According to HSE06 on r²SCAN geometries, an interstitial Fe impurity in hydrogenated silicon nitride dielectric (amorphous SiN:H, [H] = 20 at.%) (defect charge +3, E_F at mid-gap, mean over cells (lowest-energy site in each)) (remark: not checked against measurements; the glass is a bond-switching model; the guest binds to a flaw of the glass in some cells) has a solution energy relative to an isolated Fe atom of 1.41 eV.
According to BEEF-vdW on rev-vdW-DF2 geometries, an ordered monolayer of the alkyne C8H6 (Ge-H* + R-C≡CH → Ge-CH=CHR*, R = phenyl) on H–Ge(111) (one H on each surface Ge) (remark: not checked against measurements; a small difference, which magnifies errors) has a grafting energy per additional molecule between grafting densities of 3.61 and 4.81 nm⁻² (negative = favourable) of -1.3 eV.